Simulation summary

RhZr in #62 was studied in r²SCAN, where its ratio of absorption cross-section to particle volume for a small sphere suspended in water at wavelengths of 400 to 700 nm equals 11 μm²/μm³ and its ratio of absorption cross-section to particle volume for a small sphere suspended in water at wavelengths of 700 to 1350 nm equals 4.9 μm²/μm³.

Pd₆NaSi₄ in #187 was studied in r²SCAN, where its ratio of absorption cross-section to particle volume for a small sphere suspended in water at wavelengths of 400 to 700 nm equals 17 μm²/μm³ and its ratio of absorption cross-section to particle volume for a small sphere suspended in water at wavelengths of 700 to 1350 nm equals 5.2 μm²/μm³.

Ni₂MgP in #62 was studied in r²SCAN, where its ratio of absorption cross-section to particle volume for a small sphere suspended in water at wavelengths of 400 to 700 nm equals 18 μm²/μm³ and its ratio of absorption cross-section to particle volume for a small sphere suspended in water at wavelengths of 700 to 1350 nm equals 5.8 μm²/μm³.

AlAu₂Ag₂ in #36 was studied in r²SCAN, where its ratio of absorption cross-section to particle volume for a small sphere suspended in water at wavelengths of 400 to 700 nm equals 22 μm²/μm³ and its ratio of absorption cross-section to particle volume for a small sphere suspended in water at wavelengths of 700 to 1350 nm equals 3.0 μm²/μm³.

Within r²SCAN, GaPdIrHf in #216 is found to have a ratio of absorption cross-section to particle volume for a small sphere suspended in water at wavelengths of 400 to 700 nm of 14 μm²/μm³ and a ratio of absorption cross-section to particle volume for a small sphere suspended in water at wavelengths of 700 to 1350 nm of 9.5 μm²/μm³.

Within r²SCAN, Sm2Ru3Ge5 in Ibam is found to have a ratio of absorption cross-section to particle volume for a small sphere suspended in water at wavelengths of 400 to 700 nm of 11 μm²/μm³ and a ratio of absorption cross-section to particle volume for a small sphere suspended in water at wavelengths of 700 to 1350 nm of 5.1 μm²/μm³.

Pt₂CaSr₂ in #71 was studied in r²SCAN, where its ratio of absorption cross-section to particle volume for a small sphere suspended in water at wavelengths of 400 to 700 nm equals 25 μm²/μm³ and its ratio of absorption cross-section to particle volume for a small sphere suspended in water at wavelengths of 700 to 1350 nm equals 8.7 μm²/μm³.

Co₂₁W₂B₆ in #225 was studied in r²SCAN, where its ratio of absorption cross-section to particle volume for a small sphere suspended in water at wavelengths of 400 to 700 nm equals 12 μm²/μm³ and its ratio of absorption cross-section to particle volume for a small sphere suspended in water at wavelengths of 700 to 1350 nm equals 3.7 μm²/μm³.

Y₃Te₂S in #139 was studied in r²SCAN+rVV10, where its ratio of absorption cross-section to particle volume for a small sphere suspended in water at wavelengths of 400 to 700 nm equals 29 μm²/μm³ and its ratio of absorption cross-section to particle volume for a small sphere suspended in water at wavelengths of 700 to 1350 nm equals 9.2 μm²/μm³.

GaNb₂B in #194 was studied in r²SCAN, where its ratio of absorption cross-section to particle volume for a small sphere suspended in water at wavelengths of 400 to 700 nm equals 10 μm²/μm³ and its ratio of absorption cross-section to particle volume for a small sphere suspended in water at wavelengths of 700 to 1350 nm equals 5.1 μm²/μm³.

Ga₈Rh₃Ho₃ in #71 was studied in r²SCAN, where its ratio of absorption cross-section to particle volume for a small sphere suspended in water at wavelengths of 400 to 700 nm equals 13 μm²/μm³ and its ratio of absorption cross-section to particle volume for a small sphere suspended in water at wavelengths of 700 to 1350 nm equals 5.6 μm²/μm³.

Zr₄CO in #30 was studied in r²SCAN, where its ratio of absorption cross-section to particle volume for a small sphere suspended in water at wavelengths of 400 to 700 nm equals 16 μm²/μm³ and its ratio of absorption cross-section to particle volume for a small sphere suspended in water at wavelengths of 700 to 1350 nm equals 6.6 μm²/μm³.

Within r²SCAN, Ga₂AuCuSe₄ in #121 is found to have a ratio of absorption cross-section to particle volume for a small sphere suspended in water at wavelengths of 400 to 700 nm of 6.9 μm²/μm³ and a ratio of absorption cross-section to particle volume for a small sphere suspended in water at wavelengths of 700 to 1350 nm of 3.1 μm²/μm³.

Within r²SCAN, CuPtNbMg in #216 is found to have a ratio of absorption cross-section to particle volume for a small sphere suspended in water at wavelengths of 400 to 700 nm of 18 μm²/μm³ and a ratio of absorption cross-section to particle volume for a small sphere suspended in water at wavelengths of 700 to 1350 nm of 2.9 μm²/μm³.

NiOBr in #129 was studied in r²SCAN+U+rVV10, where its ratio of absorption cross-section to particle volume for a small sphere suspended in water at wavelengths of 400 to 700 nm equals 71 μm²/μm³ and its ratio of absorption cross-section to particle volume for a small sphere suspended in water at wavelengths of 700 to 1350 nm equals 0.65 μm²/μm³.

Sr2Ag2Ga in C2/m was studied in r²SCAN, where its ratio of absorption cross-section to particle volume for a small sphere suspended in water at wavelengths of 400 to 700 nm equals 31 μm²/μm³ and its ratio of absorption cross-section to particle volume for a small sphere suspended in water at wavelengths of 700 to 1350 nm equals 6.3 μm²/μm³.

Within r²SCAN+rVV10, AuBi₃Se₂ in #164 is found to have a ratio of absorption cross-section to particle volume for a small sphere suspended in water at wavelengths of 400 to 700 nm of 11 μm²/μm³ and a ratio of absorption cross-section to particle volume for a small sphere suspended in water at wavelengths of 700 to 1350 nm of 3.0 μm²/μm³.

Within r²SCAN, AuFeSc₂ in #123 is found to have a ratio of absorption cross-section to particle volume for a small sphere suspended in water at wavelengths of 400 to 700 nm of 21 μm²/μm³ and a ratio of absorption cross-section to particle volume for a small sphere suspended in water at wavelengths of 700 to 1350 nm of 7.9 μm²/μm³.

GaRhCaBa in #160 was studied in r²SCAN+rVV10, where its ratio of absorption cross-section to particle volume for a small sphere suspended in water at wavelengths of 400 to 700 nm equals 31 μm²/μm³ and its ratio of absorption cross-section to particle volume for a small sphere suspended in water at wavelengths of 700 to 1350 nm equals 9.4 μm²/μm³.

Within r²SCAN, Ga₂Au₅Ba in #71 is found to have a ratio of absorption cross-section to particle volume for a small sphere suspended in water at wavelengths of 400 to 700 nm of 24 μm²/μm³ and a ratio of absorption cross-section to particle volume for a small sphere suspended in water at wavelengths of 700 to 1350 nm of 4.3 μm²/μm³.

Within r²SCAN, AlNi₆Ge in #123 is found to have a ratio of absorption cross-section to particle volume for a small sphere suspended in water at wavelengths of 400 to 700 nm of 21 μm²/μm³ and a ratio of absorption cross-section to particle volume for a small sphere suspended in water at wavelengths of 700 to 1350 nm of 4.1 μm²/μm³.

Ga₃RhSc₂ in #194 was studied in r²SCAN, where its ratio of absorption cross-section to particle volume for a small sphere suspended in water at wavelengths of 400 to 700 nm equals 14 μm²/μm³ and its ratio of absorption cross-section to particle volume for a small sphere suspended in water at wavelengths of 700 to 1350 nm equals 4.3 μm²/μm³.

Within r²SCAN, Sn₃InAu₄Ba₂ in #115 is found to have a ratio of absorption cross-section to particle volume for a small sphere suspended in water at wavelengths of 400 to 700 nm of 21 μm²/μm³ and a ratio of absorption cross-section to particle volume for a small sphere suspended in water at wavelengths of 700 to 1350 nm of 6.6 μm²/μm³.

Within r²SCAN, Ag5Zn in P-62m is found to have a ratio of absorption cross-section to particle volume for a small sphere suspended in water at wavelengths of 400 to 700 nm of 22 μm²/μm³ and a ratio of absorption cross-section to particle volume for a small sphere suspended in water at wavelengths of 700 to 1350 nm of 1.3 μm²/μm³.

Sc2Ir2Ga3Al in Cm was studied in r²SCAN, where its ratio of absorption cross-section to particle volume for a small sphere suspended in water at wavelengths of 400 to 700 nm equals 18 μm²/μm³ and its ratio of absorption cross-section to particle volume for a small sphere suspended in water at wavelengths of 700 to 1350 nm equals 5.4 μm²/μm³.

Al₂CuCa₂ in #71 was studied in r²SCAN, where its ratio of absorption cross-section to particle volume for a small sphere suspended in water at wavelengths of 400 to 700 nm equals 22 μm²/μm³ and its ratio of absorption cross-section to particle volume for a small sphere suspended in water at wavelengths of 700 to 1350 nm equals 4.4 μm²/μm³.

InRh₃Ca₂ in #166 was studied in r²SCAN, where its ratio of absorption cross-section to particle volume for a small sphere suspended in water at wavelengths of 400 to 700 nm equals 23 μm²/μm³ and its ratio of absorption cross-section to particle volume for a small sphere suspended in water at wavelengths of 700 to 1350 nm equals 4.8 μm²/μm³.

Within r²SCAN, GaZnPt in #129 is found to have a ratio of absorption cross-section to particle volume for a small sphere suspended in water at wavelengths of 400 to 700 nm of 26 μm²/μm³ and a ratio of absorption cross-section to particle volume for a small sphere suspended in water at wavelengths of 700 to 1350 nm of 2.2 μm²/μm³.

Ti2Cu3Al3 in Pmmm was studied in r²SCAN, where its ratio of absorption cross-section to particle volume for a small sphere suspended in water at wavelengths of 400 to 700 nm equals 17 μm²/μm³ and its ratio of absorption cross-section to particle volume for a small sphere suspended in water at wavelengths of 700 to 1350 nm equals 7.0 μm²/μm³.

BaAgIn3 in Cmcm was studied in r²SCAN, where its ratio of absorption cross-section to particle volume for a small sphere suspended in water at wavelengths of 400 to 700 nm equals 17 μm²/μm³ and its ratio of absorption cross-section to particle volume for a small sphere suspended in water at wavelengths of 700 to 1350 nm equals 6.3 μm²/μm³.

Within r²SCAN, Al₃Sr₂Ge in #25 is found to have a ratio of absorption cross-section to particle volume for a small sphere suspended in water at wavelengths of 400 to 700 nm of 12 μm²/μm³ and a ratio of absorption cross-section to particle volume for a small sphere suspended in water at wavelengths of 700 to 1350 nm of 6.2 μm²/μm³.

Au₂RhHf in #59 was studied in r²SCAN, where its ratio of absorption cross-section to particle volume for a small sphere suspended in water at wavelengths of 400 to 700 nm equals 11 μm²/μm³ and its ratio of absorption cross-section to particle volume for a small sphere suspended in water at wavelengths of 700 to 1350 nm equals 5.4 μm²/μm³.